Task: estimate the r2SCAN on r2SCAN+rVV10 geometries result for an O atom (in C6O5W; bonded to C; O-C 1.15 Å; one of 2 alike) of reacted W(CO)6 (split into C6O5W (on Si and Ti) and O (on Si and Ti)) on clean C54 TiSi₂(001) surface (adsorption density 0.64 nm⁻²) (remark: the thin slab distorts; the surface is metastable, as it has a lower form; other products may be lower).
Answer: ground-state QTAIM charge of O -1.14 e and spread of the O 1s initial-state shifts across like atoms (highest minus lowest) 0.08 eV

Q: What does DFT-PBEsol give for the band of the Si-O stretch of O bonded to Hf and Si (the higher in wavenumber of 2 such; one mode per cell) at the reacting site after the step (O)2Hf(NEtMe)2* + H2O → (O)2Hf(NEtMe)(OH)* + HNEtMe (earlier: Hf(NEtMe)4 binds at O-H and loses NEtMe as HNEtMe, then the grafted group loses NEtMe as HNEtMe to another O-H) on amorphous SiO₂ surface model (OH coverage = 4.1 nm⁻²) (cell area 1.5 nm²) (remark: not checked against measurements; one small patch, and a learned potential made the glass; the product may have lower forms)?
A: The per-cell infrared absorption intensity for light polarized normal to the surface is 100 km/mol.

Q: What does DD-r2SCAN give for Al on Si's site next to Te on Si's site in diamond cubic Si [Fd-3m] (net spin 0 μB at charge +1 and 1 μB at charge 0) (remark: depends on the cell's size; such barriers missed their lab check, and real ones can be far lower)?
A: The activation barrier for capture of an electron at charge +1, Marcus model is 0.08 eV.

Q: What does RPBE//rev-vdW-DF2 give for the reaction BH₃* + F* → BH₂* + HF* on Rh(111) precovered with 11.9 F per nm² (surface cell area 1.01 nm²) (remark: an adsorbed state may be short-lived; only an estimate, as no saddle converged)?
A: The reverse activation barrier from the separately adsorbed products is 2.81 eV.

Q: What does DFT-r2SCAN give for B diffusion along the Σ13 symmetric tilt grain boundary of bcc Mo with boundary plane (510) and tilt axis [001] (remark: this method missed its lab check)?
A: The B interstitial migration barrier along [001] is 2.80 eV and the B interstitial migration barrier along [15̄0] is 3.85 eV.

Q: What does DFT-r2SCAN give for a Ga atom (bonded to 4 O; 3.80 Å from the defect) (the lower in coupling of 2 such) at interstitial H (charge +1; as a hydroxyl; nearest metals Ga at 2.4 Å, Ga at 2.4 Å, Ga at 2.5 Å, Ga at 2.5 Å and Ga at 2.6 Å) in amorphous-phase Ga₂O₃ (remark: such values missed their lab check; a learned potential made the glass)?
A: The ⁷¹Ga quadrupolar coupling constant C_Q is 13.8 MHz and the quadrupolar asymmetry parameter ηQ is 0.48.

Q: What does ωB97M-V//ωB97X-D3(BJ) give for the gas-phase ion-pair channel Nb(tert-butyl)Cl₄ + e⁻ → NbCl₄⁻ + tert-butyl cation + e⁻ (remark: not checked against measurements)?
A: The reaction threshold energy from thermochemistry at 0 K is 5.04 eV.

Q: What does DD-PBE0 on HSE06 geometries give for C on O's site next to Ti on Hf's site in monoclinic HfO2 [P21/c] (charge +1, spin 1/2, on the O site with 3 Hf at a mean 2.08 Å, about C1 symmetry, nucleus: C with 1 O at 1.39 Å, 1 Ti at 1.96 Å and 2 Hf at 2.36 to 2.68 Å, part of the defect and with the most spin) (remark: this charge is never the stable one)?
A: The carbon-13 contact hyperfine coupling is 60.8 MHz, the b(¹³C) (where A∥ = a + 2b) is 54.1 MHz and the net spin within the atom's Voronoi cell is 0.606 electrons.